Computed values

Formula  Symmetry  Method  Heat of formation [eV atom⁻¹]
Sc2IrO6  P42/mnm  r²SCAN  -2.42
V₂NiGa intermetallic  Immm, No. 71  r²SCAN  -0.30